Computed values

Within WC, a (100) thin film of LaRhPdSbAs (~9 Å thick, indexed on the ordered crystal's axes, outermost Rh replaced by Ir) is found to have a DOS within ~0.2 eV of E_F of 0.572 states/eV per atom.
Within LDA, PtSe (Fm-3m) is found to have a DOS within ~0.4 eV of E_F of 0.525 states/eV per atom.